Computed values

crystal, symmetry, functional, volume per atom [Å3/atom]
Zn2SiGeP4, I-4, PBEsol, 19.2